compound & system & method & shortest distance from the molecule's Cl to the surface's Ge [Å] \\
\hline
pristine Ge(100) with tilted dimers in a p(2×2) arrangement & SiCl4 adsorbed, 1.28 nm² cell & r2SCAN+rVV10 & 3.37 \\